DFT results

Mg₄O₁₂TiZr₃ (P1̄, triclinic) was studied in rSCAN, where its hole eff. mass (directional harmonic avg.) equals 0.913 m0. Hg₆SSe₄Te (Cm, monoclinic) was studied in r2SCAN0 (remark: doubtful: it includes the strain energy of another functional's geometry), where its alloy formation enthalpy from the Cmc21 parent compounds Hg₃SSe₂ and Hg₃TeSe₂ equals 3.897 meV/atom. Within mBEEF, Si on the Ga site in Co₂Ga₂Sn (P3̄m1, trigonal) (8.33% Si doping) is found to have a DOS near EF (about ±0.4 eV) of 0.655 states/eV per atom. Within HLE16, ordered InP₀.₈As₀.₂ (I4̄, tetragonal) is found to have an effective mass of electrons of 0.08 m0.